Computed values

litharge (PbO), -0.5% biaxial strain in the (001) plane by LDA => E_strain 0.416 meV atom⁻¹, average in-plane normal stress (+ tensile, − compressive) -0.721 GPa
ordered Al0.75In0.25 (Pm-3m), -1.5% biaxial strain in the (111) plane by LDA => density of states within about 0.2 eV of the Fermi energy 0.425 states/eV per atom, mean Fermi speed 12.18 10⁵ m/s, E_strain 2.711 meV atom⁻¹, average in-plane normal stress (+ tensile, − compressive) -1.896 GPa
MgZnO2 (C2/m) by PBEsol => atomic volume 10 Å^3/atom
zinc-blende InP (F-43m), -3% biaxial strain in the (001) plane by GFN1-xTB (tight binding) => min. optical phonon freq. at Γ (imag. as negative) 343.3 cm⁻¹